First-principles data

formula  symmetry  method  effective density of states at the valence band edge at 300 K [per cm³]  splitting between the top valence band and the next same-spin band [eV]  energy distance to the opposite-spin VBM [eV]
RbBiNiCl$_6$  P312, #149  r2SCAN+U+rVV10  1.5e+21  0.35  0.06
C$_{18}$H$_{16}$CuNa$_2$O$_{16}$  P$\bar{1}$, #2  r2SCAN+rVV10  3.8e+20  0.45  0.43
CdInVCl$_6$  C2, #5  r2SCAN+U+rVV10  2.1e+19  0.80  0.03
C$_{18}$H$_{30}$N$_8$NiO$_{10}$  P$\bar{1}$, #2  r2SCAN+rVV10  5.7e+20  0.11  0.15
Ba$_2$Gd(CO$_3$)$_2$F$_3$  Pbcn, #60  DFT-r2SCAN  1.7e+21  0.00  0.07
Na$_3$NpCl$_6$  R$\bar{3}$, #148  r2SCAN+rVV10  8.1e+20  0.08  2.91
Tl$_2$PaU$_2$Se$_6$  C2/m, #12  r2SCAN+rVV10  1.5e+21  0.00  1.49
GdSc(BO3)2  R-3  DFT-r2SCAN  9e+19  0.38  0.18
Yb$_2$Cu(SO$_4$)$_2$(TeO$_3$)$_2$  P$\bar{1}$, #2  DFT-r2SCAN  1.4e+21  0.60  0.26
TlPuBr$_5$  C2/c, #15  r2SCAN+rVV10  4e+19  0.00  0.22
MgMnF5  P-1  r2SCAN+U  3.4e+20  1.11  0.09
FeTa3(PO4)6  R3  r2SCAN+U  1e+21  0.00  0.02